Calculated properties

r2SCAN run on Tl3Cu2Se3 in P4mm finished: theoretical density = 8.24 g/cm³, decomposition energy (negative if stable) = 45 meV atom⁻¹, cohesive energy = 3.03 eV per atom, DOS at E_F = 0.31 per eV per atom